HSE06 + Boltzmann transport with a constant relaxation time run on C15 Laves phase BaPd2, r2SCAN-relaxed structure (remark: the same calculation in r2SCAN missed its lab check on Hall coefficients for a constant mean free path; the mean Hall coefficient's sign depends on the scattering that is assumed) finished: ordinary R_H at 295 K (low-field limit, negative if electron-like) = 13.8 ×10⁻¹⁰ m³/C